Calculated properties

formula; space group; system; functional; remark; result
NaFeO3; R-3; -; HSE06; without LO-TO splitting; top zone-centre optical mode 672 cm-1
Hg2MgZn3S6; Cm; +4.5% shear strain between [001] and [010]; HSE06; -; "mean distance to the closest neighbouring atom 2.397 Å; smallest first-neighbour distance of sulfur 2.346 Å; longest S bond length in the first coordination shell 2.542 Å"